Simulation summary

Calculations on Cu2MnSiSe2Te2 [Fmm2] with PBEsol+U yield a hole effective mass (harmonic mean over directions) of 0.236 m_0 and a maximum atom-resolved spin moment of 4.540 μ_B.

With TM, we obtain for ScAlF<sub>6</sub> [#225] (remark: doubtful) a hole effective mass (harmonic mean over directions) of 2.968 m_0.

With PBEsol, we obtain for Mg2CdZn3Te6 [P3m1] a hole effective mass (harmonic mean over directions) of 0.308 m_0, a G<sub>H</sub> of 15.80 GPa, a Young's modulus E in the Hill approximation of 42.19 GPa, an elastic constant C<sub>11</sub> of 64.70 GPa and an elastic constant C<sub>12</sub> of 32.40 GPa.

Calculations on MgGa<sub>2</sub>O<sub>4</sub> [#63] with r²SCAN (remark: doubtful) yield a hole effective mass (harmonic mean over directions) of 1.550 m_0.

With AK13, we obtain for CdMnS<sub>2</sub> [#25] (remark: not the ground state) a hole effective mass (harmonic mean over directions) of 0.682 m_0 and a maximum atom-resolved spin moment of 4.543 μ_B.

With PBEsol, we obtain for ordered In<sub>0.5</sub>Ga<sub>0.5</sub>PO<sub>4</sub> [#5] (remark: doubtful) a hole effective mass (harmonic mean over directions) of 3.767 m_0.

With r²SCAN, we obtain for Sc<sub>3</sub>AlO<sub>6</sub> [#164] a hole effective mass (harmonic mean over directions) of 0.952 m_0.

With PBEsol+D3(BJ), we obtain for Sr<sub>7</sub>MgSi<sub>4</sub> [#215] (remark: doubtful: the gap is so narrow that the bands may be inverted) a hole effective mass (harmonic mean over directions) of 0.638 m_0.

Calculations on MgThBr<sub>6</sub> [#162] with HSE06+D3(BJ) yield a hole effective mass (harmonic mean over directions) of 1.500 m_0, a G<sub>H</sub> of 6.38 GPa, a Young's modulus E in the Hill approximation of 16.62 GPa, an elastic constant C<sub>11</sub> of 22.98 GPa, an elastic constant C<sub>12</sub> of 5.65 GPa and an elastic constant C<sub>13</sub> of 3.24 GPa.

With LMBJ, we obtain for MgCdZnSe3 [R3m] a hole effective mass (harmonic mean over directions) of 0.559 m_0.

Calculations on Sc2InYN4 [P4mm] with mBJ yield a hole effective mass (harmonic mean over directions) of 0.456 m_0.

With r²SCAN, we obtain for LaMnBiO<sub>6</sub> [#149] (remark: not the ground state; doubtful) a hole effective mass (harmonic mean over directions) of 3.702 m_0.

With PBEsol, we obtain for Cs<sub>2</sub>TlInTe<sub>2</sub> [#6] ((1,1) superlattice) a hole effective mass (harmonic mean over directions) of 0.745 m_0, a G<sub>H</sub> of 5.92 GPa, a Young's modulus E in the Hill approximation of 15.72 GPa, a polycrystalline Poisson's ratio ν (Hill average) of 0.327, a speed of sound (longitudinal, polycrystalline) of 2.073 km s⁻¹ and an isotropic aggregate V<sub>S</sub> of 1.051 km s⁻¹.

Calculations on RbN3 [R-3m] with mBJ (remark: doubtful) yield a hole effective mass (harmonic mean over directions) of 3.876 m_0.

With r²SCAN+D3(BJ)-ATM, we obtain for SbScSeSTe [#8] a hole effective mass (harmonic mean over directions) of 0.488 m_0 and a formation energy referenced to the Cm phases of SbScSe<sub>2</sub>Te and SbScS<sub>2</sub>Te of 12.07 meV atom⁻¹.

Calculations on ordered Cd<sub>0.2</sub>Mg<sub>0.8</sub>S<sub>0.8</sub>Se<sub>0.2</sub> [#119] with MS2 (remark: doubtful) yield a hole effective mass (harmonic mean over directions) of 0.676 m_0.

With AM05, we obtain for ordered Na<sub>2</sub>AgBr<sub>1.5</sub>Cl<sub>1.5</sub> [#38] a hole effective mass (harmonic mean over directions) of 0.745 m_0 and a formation energy referenced to the I4/mmm phases of Na<sub>2</sub>AgCl<sub>3</sub> and Na<sub>2</sub>AgBr<sub>3</sub> of 6.423 meV atom⁻¹.

With GAM, we obtain for Ba<sub>2</sub>AlO<sub>3</sub>Br [#129] a hole effective mass (harmonic mean over directions) of 1.572 m_0.

With PBEsol, we obtain for BaB<sub>2</sub>PbO<sub>6</sub> [#148] a hole effective mass (harmonic mean over directions) of 2.708 m_0, a G<sub>H</sub> of 33.39 GPa, a Young's modulus E in the Hill approximation of 89.49 GPa, an elastic constant C<sub>11</sub> of 172.7 GPa and an elastic constant C<sub>12</sub> of 73.63 GPa.

With r²SCAN, we obtain for Zn6SSe2Te3 [P3m1] a hole effective mass (harmonic mean over directions) of 0.316 m_0.

Calculations on Tl<sub>2</sub>ZrCl<sub>4</sub>Br<sub>2</sub> [#12] with rSCAN yield a hole effective mass (harmonic mean over directions) of 1.561 m_0.

With LDA, we obtain for B<sub>4</sub>PAsSb<sub>2</sub> [#38] a hole effective mass (harmonic mean over directions) of 0.235 m_0.

With r²SCAN, we obtain for Li<sub>2</sub>SiTeO<sub>6</sub> [#146] a hole effective mass (harmonic mean over directions) of 3.195 m_0.

With GLLB-SC, we obtain for SrSnF<sub>6</sub> [#225] (remark: doubtful) a hole effective mass (harmonic mean over directions) of 1.430 m_0.

Calculations on ordered Sc<sub>0.8</sub>In<sub>0.2</sub>N [#87] with GAM yield a hole effective mass (harmonic mean over directions) of 0.428 m_0.

With rev-vdW-DF2, we obtain for Sb<sub>2</sub>Te<sub>5</sub> [#43] a hole effective mass (harmonic mean over directions) of 0.504 m_0.

Calculations on Pb<sub>4</sub>CdSe<sub>2</sub>Te<sub>3</sub> [#160] with r²SCAN+rVV10 yield a hole effective mass (harmonic mean over directions) of 0.221 m_0.

With HLE17, we obtain for GaBP<sub>2</sub> [#156] a hole effective mass (harmonic mean over directions) of 0.357 m_0.

Calculations on RbKCd2Cl4Br2 [I4/mmm] with r²SCAN yield a hole effective mass (harmonic mean over directions) of 0.554 m_0 and a Γ-point frequency of the computational cell's topmost phonon branch of 275.7 cm^-1.

With r²SCAN, we obtain for Ge<sub>4</sub>Sn<sub>2</sub>S<sub>4</sub>TeSe [#8] (remark: doubtful: it relaxed to a cell whose proportions differ from the given one's by over 8%) a hole effective mass (harmonic mean over directions) of 0.429 m_0, a G<sub>H</sub> of 16.83 GPa, a Young's modulus E in the Hill approximation of 41.92 GPa, a Γ-point frequency of the computational cell's topmost phonon branch of 265.6 cm^-1, a formation energy referenced to the P3m1 phases of Ge<sub>2</sub>SnS<sub>2</sub>Se and Ge<sub>2</sub>SnS<sub>2</sub>Te of 0.077 meV atom⁻¹ and a polycrystalline Poisson's ratio ν (Hill average) of 0.246.

Calculations on Al<sub>3</sub>P<sub>2</sub>As [#31] with LMBJ yield a hole effective mass (harmonic mean over directions) of 0.459 m_0.

Calculations on NaScSTe [#9] with PBEsol (remark: doubtful: it relaxed to a cell whose proportions differ from the given one's by over 8%) yield a hole effective mass (harmonic mean over directions) of 0.550 m_0, a G<sub>H</sub> of 18.92 GPa, a Young's modulus E in the Hill approximation of 46.97 GPa, a polycrystalline Poisson's ratio ν (Hill average) of 0.241 and a speed of sound (longitudinal, polycrystalline) of 3.822 km s⁻¹.